Compound & Symmetry & Method & Result & lab value \\
\hline
Na3Li(SO4)2·6H2O & R3c & DFT (PBE) & isotropic shear modulus 14.5 GPa; isotropic Young's modulus 37.2 GPa; isotropic Poisson's ratio 0.284; elastic constant C11 50.1 GPa; elastic constant C12 20.2 GPa; elastic constant C13 16.8 GPa & - \\
WCl4 & C2/m & PBE+D3 & formation energy -0.96 eV per atom & formation enthalpy = -443.1 kJ/mol, or -0.9185 eV/atom (298 K) \\